{"formula": "Na₂TeF₆", "sg": "P3̄1m, #162", "xc": "r2SCAN meta-GGA", "electron band mass [m_0]": 1.30}